Calculated properties

Formula & Symmetry & Case & Method & Remark & Result \\
\hline
CsLi2BiBr6 & R-3 & (11-20) surface, 6.9 Å film & r²SCAN & - & surface formation energy 0.1 J/m^2 \\
BaAu$_{2}$SnSe$_{3}$S & P1 & - & PET-OMat-S (machine-learned potential) & - & ΔH$_{mix}$ relative to BaAu$_{2}$SnS$_{4}$ (I222) and BaAu$_{2}$SnSe$_{4}$ (I222) 2.996 meV per atom \\
RhPtPd$_{4}$(001) surface & C2/m & 8.4 Å thin film & HSE & - & density of states N(E) averaged over approximately E$_{F}$ ± 0.2 eV 1.145 states/eV per atom \\
K$_{3}$NbO$_{2}$SeS & Cm & - & r²SCAN & - & Debye temperature from elastic constants 198.2 K \\
ordered Hf$_{0.8}$Zr$_{0.2}$SSe & Cm & sheet, thickness 1 layer & r2SCAN+D3(BJ) & - & formation enthalpy -1.6 eV atom⁻¹ \\
ordered Hg$_{0.5}$Zn$_{0.5}$Te & Pmn2$_{1}$ & substitutional selenium on the tellurium site (next to 3 Hg and 1 Zn), 1-in-16 replacement & r2SCAN+rVV10 & - & substitutional energy -0.2 eV \\
VFe$_{4}$Al$_{3}$ & P4/mmm & neutral vacant iron site (8-fold site), 32-atom cell, μ$_{i}$ = μ$_{i}$(pure element) & GGA-PBEsol & - & ΔE$_{f}$ 1.0 eV \\
L10 FeNi(110) surface & P4/mmm & 3.5 Å thin film & PBEsol+DMFT & - & calculated bandgap 0.0 eV \\
In5AlPSb5 & P1 & Cd substituting for In (site 2 of 5), 1 in 20 & AM05 & - & calculated gap between the highest occupied and lowest unoccupied levels 0.000 eV \\
Ru$_{2}$Co$_{2}$NiAl$_{5}$(010) surface & Amm2 & 8.1 Å thin film & r²SCAN & - & net magnetization 0.1 μ_B/atom \\
ScZr$_{2}$Co(100) surface & Pnma & 9.2 Å thin film & r2SCAN+rVV10 & doubtful: it includes the strain energy of another functional's geometry & surface formation energy 2.0 J/m^2 \\
Fe$_{6}$Co$_{2}$Pt & Immm & - & PET-OMat-S (machine-learned potential) & - & volume 12 Å³/atom \\